First-principles data

Hf2TiS6 [C2/m] by r2SCAN+rVV10 => ρ 5.147 g/cm^3, mean nearest-neighbour distance 2.478 Å, cell parameter a 13.21 Å, unit-cell edge length b 3.566 Å, length of lattice vector c 8.495 Å, lattice angle β of the conventional cell 105.7 °
ScCuSe2 [No. 25], 0.5 GPa by rVV10 => ρ 4.643 g/cm^3, mean nearest-neighbour distance 2.577 Å, average nearest-neighbor distance at the 8-coordinate Sc site 2.799 Å; vs experimental value: ScCuSe2 (trigonal, P-3) at ambient pressure: density = 5.39 g/cm³ (X-ray)
AlZn6Ta [No. 123] by GGA-PBEsol => ρ 8.581 g/cm^3, mean nearest-neighbour distance 2.694 Å, cell parameter a 3.809 Å, length of lattice vector c 8.004 Å, average nearest-neighbor distance at the 12-coordinate Zn site 2.740 Å
Pd2K4S5O [No. 8] by HSE => ρ 3.473 g/cm^3, mean nearest-neighbour distance 2.471 Å, cell parameter a 6.693 Å, unit-cell edge length b 11.16 Å, length of lattice vector c 7.199 Å, lattice angle β of the conventional cell 104.1 °
Pb3HgSTe3 [No. 160] by r²SCAN => ρ 6.307 g/cm^3, mean nearest-neighbour distance 2.924 Å, cell parameter a 4.528 Å, length of lattice vector c 55.03 Å, average nearest-neighbor distance at the 4-coordinate Pb site 3.084 Å
In2BaO4 [No. 182] by HSE => ρ 5.269 g/cm^3, mean nearest-neighbour distance 2.149 Å, cell parameter a 5.772 Å, length of lattice vector c 9.414 Å, average nearest-neighbor distance at the 4-coordinate In site 2.030 Å
Al4WTi3 [No. 12] by r²SCAN => ρ 5.762 g/cm^3, mean nearest-neighbour distance 2.755 Å, cell parameter a 9.881 Å, unit-cell edge length b 5.541 Å, length of lattice vector c 4.928 Å, lattice angle β of the conventional cell 111.6 °
GaAl3N2As2 [No. 38] by r²SCAN => ρ 4.309 g/cm^3, mean nearest-neighbour distance 2.086 Å, cell parameter a 3.582 Å, unit-cell edge length b 7.065 Å, length of lattice vector c 10.01 Å, average nearest-neighbor distance at the 2-coordinate Al site 1.994 Å